With DFT (PBE), we obtain for a (100)-oriented surface of Ir1 O4 Pt1 [P-421m] (4.6 Å film) a work function Φ of 6.44 eV. With DFT (PBEsol), we obtain for the (110) surface of B2 YRh [Pm-3m] (7.2 Å film) a work function Φ of 3.74 eV. With DFT (PBEsol), we obtain for a (11-20) film of TaSiC2 (about 10 Å thick (on the ordered crystal's own axes), with Nb for the outermost Ta) a work function Φ of 3.97 eV. Calculations on the (100) surface of FePtGeSi [P21] (9.4 Å film) with DFT (PBE) (remark: doubtful) yield a work function Φ of 4.66 eV.